DFT results

Compound & Space group & System & Functional & Volume [Å³ per atom] \\
\hline
rhombohedral Al1 B2 Ga2 N5 & R3m, no. 160 & under 9 GPa & PBEsol & 8.7 \\
tetragonal Ag2 Co1 S4 Sn1 & I-4, no. 82 & (001) in-plane biaxial strain of +1% & HSE06 & 23.2 \\
monoclinic C1 Re2 Si2 Y2 & C2/m, no. 12 & under 3 GPa & PBEsol & 16.4 \\
monoclinic ordered NiSe1.5S0.5 & C2/m, no. 12 & (010) in-plane biaxial strain of +1.5% & r2SCAN+D3(BJ) & 17.6 \\
NaMoIn2F6 & P4/mmm & P4/mmm order with 33% unlike pairs & MACE-MPA-0 (machine-learned potential) & 17.3 \\
monoclinic As5 Ga1 & Cc, no. 9 & under 2 GPa & optB88-vdW & 23.7 \\
monoclinic ordered Sr0.5Ca0.5LaAgTe3 & Pm, no. 6 & - & HSE06 & 32.7 \\
HfAu2 & I4/mmm & at 9 GPa & PBEsol & 17.1 \\
tetragonal Cd2 Y3 & P4/mmm, no. 123 & under 6 GPa & PBEsol & 24.1 \\
monoclinic Ni3 Rh1 Ru4 & P2/m, no. 10 & - & PBEsol & 12.4 \\
tetragonal Si3 W5 & I4/mcm, no. 140 & under 12 GPa & r2SCAN & 13.7 \\
orthorhombic Al1 Ga1 O3 & Cmc21, no. 36 & - & r2SCAN+D3(BJ) & 9.8 \\
rhombohedral Al1 Cr2 O6 Y1 & R3, no. 146 & - & HSE06 & 10.3 \\
monoclinic Ca2 I2 O2 Zn1 & C2/m, no. 12 & - & PBEsol & 21.9 \\
cubic perovskite BaVO3 & - & uniaxially strained by -3% along [111] & PBEsol & 11.6 \\
orthorhombic Sb2 Sn1 Sr2 & Immm, no. 71 & - & PBEsol & 31.6 \\